Calculated properties

[r²SCAN] C5Y4 [Pbam], B substitutional on C (site 1 of 3), sublattice concentration 1/20 (remark: doubtful: the cells may differ in a second way, such as a distortion that only some of them made, so their differences needn't come from the stated change): electronic density of states near the Fermi level (within about 0.4 eV) = 0.332 states/eV per atom
[GGA-PBEsol] FeV11 [Immm]: electronic density of states near the Fermi level (within about 0.4 eV) = 1.331 states/eV per atom, shear modulus (VRH average) = 45.39 GPa, Hill-averaged Young's modulus = 126.9 GPa, polycrystalline Poisson's ratio ν (Hill average) = 0.398, isotropic aggregate V_P = 6.290 km s⁻¹, aggregate shear-wave velocity V_S = 2.589 km s⁻¹
[r²SCAN+D3(BJ)] GaIr4MoRh2 [P4/mmm]: electronic density of states near the Fermi level (within about 0.4 eV) = 0.585 states/eV per atom, formation energy referenced to the P4/mmm phases of MoRh6Ga and MoIr6Ga = -12.42 meV/atom
[DFT-LDA] CoMo2NiSi2 [R3m], Sb substitutional on Si (4-fold site), sublattice concentration 1/8: electronic density of states near the Fermi level (within about 0.4 eV) = 0.966 states/eV per atom
[r²SCAN] GaHfPd [P-62c], Li substitutional on Pd (10-fold site), sublattice concentration 1/12: electronic density of states near the Fermi level (within about 0.4 eV) = 0.380 states/eV per atom
[r²SCAN] NbAu2 [P6/mmm]: electronic density of states near the Fermi level (within about 0.4 eV) = 0.333 states/eV per atom
[vdW-DF3-opt2] AgSiSr [P63/mmc], neutral C in an interstitial position, 24-site supercell: electronic density of states near the Fermi level (within about 0.4 eV) = 0.618 states/eV per atom
[GGA-PBEsol] Ca2Cu4PtGe3 [C222], As substituting for Ge (4-fold site), 1 in 9: electronic density of states near the Fermi level (within about 0.4 eV) = 0.394 states/eV per atom